MnFe2SiGe (space group P2/m)
functional: DFT (r2SCAN)
E_f: -0.10 eV atom⁻¹